Y₅Sb₄P (space group I4/mmm, tetragonal) by HSE06 => theoretical Eg 0.0 eV
Zn2Ga3Al6 (space group R-3m) by r2SCAN => ε″ (interband, 0.5 eV) 200, ε″ (interband, 0.75 eV) 110, ε″ (interband, 1 eV) 61, ε″ (interband, 1.25 eV) 56, ε″ (interband, 1.5 eV) 45, ε″ (interband, 2 eV) 19